Computed values

[HSE06 hybrid DFT] 3R-MoS2 (R3m): assured HSE06 hole DOS effective mass = 0.61 m0, mean intralayer hole effective mass with the HSE06 hybrid functional = 0.54 m0